We ran DFT-HSE06 on CsBrF4 (I4/mcm) and found that its theoretical bandgap energy is 5.43 eV.